r2SCAN+rVV10 run on monoclinic Bi2Sb2S3Te3 [Cm], freestanding sheet, 2-layer slab (remark: doubtful) finished: ionization potential = 5.3 eV
PBE+D3 run on orthorhombic ordered CdS0.2Se0.8 [Imm2], neutral Li interstitial defect (Li_i), relative to the pure elements, supercell of 30 atoms (remark: doubtful: it includes the strain energy of another functional's geometry) finished: formation energy = -0.6 eV
AM05 run on trigonal Zn6S4SeTe [P3m1], substitutional Al on the Zn site (Al_Zn) (site 5 of 6), 16.7% Al doping finished: calculated gap between filled and empty levels = 0.000 eV
DFT-r2SCAN run on 2H-SnS2 [P-3m1] finished: calculated band gap = 1.5 eV [expt.: band gap 2.22 eV (single crystal, n-type, grown by chlorine vapor transport)]
MACE-MPA-0 (machine-learned potential) run on triclinic In2Ga4ScAlO12 [P1] (remark: doubtful: it relaxed to a cell whose proportions differ from the given one's by over 8%) finished: formation energy = -2.2 eV per atom
PET-OMAD-S (machine-learned potential) run on monoclinic Al5InP3As3 [Pm] finished: volume = 22 Å³ per atom
vdW-DF2 run on δ-GaSe, freestanding sheet, 2-layer slab finished: ionization potential = 5.6 eV [expt.: GaSe (phase not stated): ionisation energy 5.4 eV]
r2SCAN+rVV10 run on orthorhombic ordered NaCl0.75Br0.25 [Immm], neutral Cl monovacancy (V_Cl) (site 1 of 2), biaxial ε∥ = -0.75% on (100), 32 atoms/cell finished: net spin moment of the cell = 1 μB, largest spin moment on one atom = 0.016 μB
PBEsol+D3 run on trigonal InGaAlP3 [P3m1], substitutional Ge on the In site (Ge_In), site fraction 1/4 (remark: doubtful: it includes the strain energy of another functional's geometry) finished: substitution energy = 0.9 eV
DFT-HSE06 run on Sn3S2Se4, Fe substituting for Sn (next to 3 S and 3 Se) in a sheet, 1 in 9 finished: electron affinity = 5.2 eV
DFT-PBE run on rhombohedral ordered Sn0.5Ge0.5Te [R3m], (11-20)-oriented surface, thickness t = 10.7 Å (remark: doubtful: it includes the strain energy of another functional's geometry) finished: surface energy = 0.3 J/m²
DFT-HSE06 run on tetragonal ordered Sc0.5Al0.5N [P4/mmm] finished: calculated band gap = 1.8 eV
DFT-PBE run on SnSi3O8 [C2/m] finished: formation energy = -2.3 eV per atom
DFT-PBE run on cubic InN finished: lattice constant a = 5.052 Å, density = 6.637 g/cm³, mean distance to the nearest neighbour = 2.188 Å, shortest distance between two atoms = 2.188 Å [expt.: a = 4.98 Å (3C, 298 K), density 6.97 g/cm³ (cubic, X-ray)]
DFT-PBEsol run on Ga2Al2N3As [P3m1], neutral Ga vacancy (next to 4 N), 32-atom cell, from the pure elements (remark: doubtful: it includes the strain energy of another functional's geometry) finished: formation energy = 1.1 eV
DFT-PBEsol run on BeZnGe2As2P2 [C2] finished: longitudinal speed of sound in a polycrystal = 5.704 km/s, transverse speed of sound in a polycrystal = 3.354 km/s, elastic Debye temperature = 409.4 K